Calculated properties

MgO (Fm-3m), Tc on Mg's site, net spin 3 μB at charge +2 and 2 μB at charge +1; r²SCAN (remark: such values missed their lab check); PL FWHM (0 K, electron capture, initial charge +2) 0.70 eV; emission linewidth at 0 K for hole capture by the +1 charge state 0.70 eV
m-hafnium oxide, Vac_O-Vac_O, O sites: CN = 4 to Hf, d_avg = 2.20 Å, and CN = 4 to Hf, d_avg = 2.20 Å, M = 0 μB (q = -2), 1 μB (q = -3); DD-r2SCAN (remark: the spin is unsure; a lower electronic state was found; the host also self-traps holes; such values missed their lab check); emission linewidth at 0 K for hole capture by the -3 charge state 0.43 eV
gallium nitride, Li_Ga-F_i, net magnetization 1 μB (q = 0), 0 μB (q = -1); DD-r2SCAN (remark: the same atoms are lower as another defect; such values missed their lab check); PL FWHM (0 K, electron capture, initial charge 0) 0.45 eV; emission linewidth at 0 K for hole capture by the -1 charge state 0.40 eV
4H-silicon carbide, Sc_Si-C_i, k configuration on the Si sublattice, M(q = +3) = 0 μ_B, M(q = +2) = 1 μ_B; r²SCAN (remark: the same atoms are lower as another defect; one charge is never the lowest (negative U); an unsure charge correction; one charge would lose its carrier to a band; such values missed their lab check); PL FWHM (0 K, electron capture, initial charge +3) 0.44 eV